Simulation summary

clean Mo(100) + 2.5 N/nm², recoil ejection of N from the surface, N knocked outward at 0° to the surface normal, no atom higher, 5 N-Mo bonds to the substrate, 0.79 nm² supercell at 0 K | r2SCAN molecular dynamics (remark: not checked against measurements; r2SCAN probably overstates the slab's magnetism) | estimated residual outward kinetic energy of N after escape, for a recoil energy of 7.974 eV: 0.18 eV | estimated residual outward kinetic energy of N after escape, for a recoil energy of 11.03 eV: 3.30 eV